{"compound": "TaV2SnS8", "space_group": "P2/m", "method": "rev-vdW-DF2", "reflectivity R(λ = 589 nm) [%]": 36.31, "RI at 589 nm": 2.711, "589 nm extinction coefficient": 1.804, "RI at 193 nm": 1.802, "193 nm extinction coefficient": 1.895}
{"compound": "Ba2SnTeS6", "space_group": "Pmn21", "method": "HSEsol", "remark": "doubtful: the result may have an error that comes from the set-up or the analysis", "reflectivity R(λ = 589 nm) [%]": 34.10, "RI at 589 nm": 3.606, "589 nm extinction coefficient": 0.821, "RI at 193 nm": 1.869, "193 nm extinction coefficient": 2.184}
{"compound": "Ga3Al2InSb3As3", "space_group": "P1", "method": "GGA-PBEsol", "reflectivity R(λ = 589 nm) [%]": 42.04, "RI at 589 nm": 4.285, "589 nm extinction coefficient": 1.281, "RI at 193 nm": 0.834, "193 nm extinction coefficient": 2.343}
{"compound": "iron digermanide", "space_group": "P42/mnm", "method": "GGA-PBEsol", "reflectivity R(λ = 589 nm) [%]": 44.11, "RI at 589 nm": 4.537, "RI at 193 nm": 1.157, "193 nm extinction coefficient": 2.603}
{"compound": "Co10CuNi", "space_group": "Cm", "method": "r²SCAN", "reflectivity R(λ = 589 nm) [%]": 67.92, "RI at 589 nm": 3.290, "RI at 193 nm": 1.258}
{"compound": "Ta2NbMoB4", "space_group": "Amm2", "system": "neutral B vacancy (site 1 of 3), 24-atom cell", "method": "BEEF-vdW", "reflectivity R(λ = 589 nm) [%]": 56.27, "RI at 589 nm": 3.439, "589 nm extinction coefficient": 3.429, "RI at 193 nm": 1.886, "193 nm extinction coefficient": 2.382}